compound, space group, method, remark, ΔE_mix vs. C2 Cu2B2SSe3 and C2 Cu2B2STe3 [meV/atom]
Cu2B2STeSe2, C2, r2SCAN+D3(BJ), doubtful: it includes the strain energy of another functional's geometry, 16.04